With MACE-MPA-0 (machine-learned potential), we obtain for Ta2RuPt [Cmmm, #65] (uniaxial strain ∥ [001]: -0.8%) (remark: doubtful) an energy relative to the unstrained cell of 0.459 meV/atom and a uniaxial stress, positive in tension of -1.125 GPa.
With rMS-RPBEl, we obtain for Cd2Hg2STe3 [P3m1, #156] (under biaxial strain of +1% in the (0001) plane, other dimensions fixed) an energy relative to the unstrained cell of 1.384 meV/atom and a mean in-plane stress, positive in tension of 0.799 GPa.
With r2SCAN+D3(BJ), we obtain for C4H9NO2Se [P-1, #2] (uniaxially strained by +1% along [010], zero transverse strain) an energy relative to the unstrained cell of 0.184 meV/atom and a uniaxial stress, positive in tension of 0.569 GPa.
Calculations on Eu4Sb2O [I4/mmm, #139] (ε_biax = +1.6% in the (001) plane) with SevenNet-l3i5 (machine-learned potential) yield an energy relative to the unstrained cell of 3.762 meV/atom and a mean in-plane stress, positive in tension of 1.274 GPa.
With GGA-PBEsol, we obtain for Pd4Ag [R-3m, #166] (uniaxial strain ∥ [11-20]: +1%) an energy relative to the unstrained cell of 0.812 meV/atom and a uniaxial stress, positive in tension of 1.468 GPa.
With r2SCAN+D3(BJ), we obtain for TiRuSi [Pnma, #62] (uniaxial strain ∥ [010]: +1%) an energy relative to the unstrained cell of 0.958 meV/atom and a uniaxial stress, positive in tension of 1.743 GPa.
Calculations on ScNiAl2 [Cmcm, #63] (uniaxially strained by +3.6% along [100], zero transverse strain) with PET-OMAD-S (machine-learned potential) yield an energy relative to the unstrained cell of 10.21 meV/atom and a uniaxial stress, positive in tension of 5.758 GPa.
Calculations on A15 V3Ni (ε_biax = +1.2% in the (001) plane) with r²SCAN (remark: doubtful) yield an energy relative to the unstrained cell of 4.882 meV/atom.
Calculations on CsRbV2N4 [F-43m] (-2.4% biaxial strain in the (001) plane) with MS-PBEl yield an energy relative to the unstrained cell of 8.646 meV/atom and a mean in-plane stress, positive in tension of -2.981 GPa.
With r²SCAN, we obtain for half-Heusler YNiBi (under biaxial strain of +2% in the (001) plane, other dimensions fixed) an energy relative to the unstrained cell of 11.35 meV/atom and a mean in-plane stress, positive in tension of 3.977 GPa.
With PET-OMat-S (machine-learned potential), we obtain for TaAu5 [P4/mmm] (+1.5% uniaxial strain along [100]) an energy relative to the unstrained cell of 0.871 meV/atom and a uniaxial stress, positive in tension of 0.936 GPa.
Calculations on Mg3Nb6O11 [P-3m1, #164] (ε_biax = +1.5% in the (10-10) plane) with r²SCAN yield an energy relative to the unstrained cell of 5.649 meV/atom and a mean in-plane stress, positive in tension of 5.313 GPa.